Calculated properties

formula	symmetry	case	theory	remark	computed surface bandgap Eg [eV]
Sc3Cu2CsTe6 (010) surface	C2/m, #12	top layer Sc3Cu2CsTe6, then Sc3Cu2CsTe6	r2SCAN+rVV10	-	0.19
chalcopyrite GaInSb2 (101) surface	-	top layer half a layer of Sb, then In	r2SCAN+rVV10	-	0.28
AgScP2S6	P-31c	(0001) surface, ending in 3 S over P	r2SCAN+rVV10	-	2.15
wurtzite AlN	P63mc	(10-10) surface, ending in AlN over AlN	DFT-r2SCAN	-	3.29
alpha-HIO3 (101) surface	-	top layer O, then O	r2SCAN+rVV10	-	3.59
C9H10CeNO12 (100) surface	P-1, #2	top layer H, then O (out of HO), H (out of HO) and 2 O	r2SCAN+rVV10	-	0.49
InTmBa2Se5 (100) surface	Cmc2_1, #36	top layer half a layer of InTmBa2Se5, then InTmBa2Se5	r2SCAN+rVV10	4f levels left out	1.37
Ba(NH3)(BH4)2	Pnma	(001) surface, ending in H over 2 H	DFT-r2SCAN	-	5.84